Within r2SCAN, B at the Te position (BTe) in merenskyite (palladium ditelluride) (1/18 substitution) is found to have a lattice constant a of 4.030 Å, a lattice constant c of 5.268 Å, a mean distance from the doped site to its 3 nearest neighbours of 2.138 Å and a change in volume per atom of -1.048 %. ZnMg3Ge2O8 (space group R-3m, No. 166) was studied in vdW-DF-C09, where its volume equals 10.3 Å³ per atom.